TiTaRu4Al2 (space group P4/mmm), neutral Ti vacancy, 32-atom cell, from the pure elements / PBEsol / formation energy E$_{f}$ 5.06 eV
LiBaOH (space group P4/nmm), neutral vacant barium site, 32-atom cell, from the pure elements / MACE-MPA-0 (machine-learned potential) / formation energy E$_{f}$ 2.67 eV
Cd2Sn2AsSb3 (space group C2), neutral He interstitial, 32-atom cell, from the pure elements / SCAN (remark: doubtful: it includes the strain energy of another functional's geometry) / formation energy E$_{f}$ 0.41 eV
Ta$_{2}$Nb$_{5}$Rh (space group I4/mmm), neutral vacant tantalum site, 32-atom cell, from the pure elements / r2SCAN / formation energy E$_{f}$ 3.36 eV
Y$_{3}$Sc$_{4}$AlN$_{8}$ (space group P2), neutral vacant nitrogen site (next to 1 Al, 2 Sc and 3 Y), 32-atom cell, from the pure elements / HSE06 (remark: doubtful: it includes the strain energy of another functional's geometry) / formation energy E$_{f}$ 3.54 eV
As2Te3, neutral As-on-Te antisite (6-fold site) in a sheet, 35-atom cell, As-rich / WC (remark: doubtful: it includes the strain energy of another functional's geometry) / formation energy E$_{f}$ 1.30 eV
Zr$_{3}$Ta$_{5}$C$_{8}$ (space group Cm), neutral vacant zirconium site (site 3 of 3), 48-atom cell, from the pure elements / rMS-RPBEl (remark: doubtful: it includes the strain energy of another functional's geometry) / formation energy E$_{f}$ 7.36 eV
In6AsSb5 (space group Amm2), neutral Sb vacancy (next to 6 In and 2 Sb), 24-atom cell, from the pure elements / HSE06 (remark: doubtful: it includes the strain energy of another functional's geometry) / formation energy E$_{f}$ 0.65 eV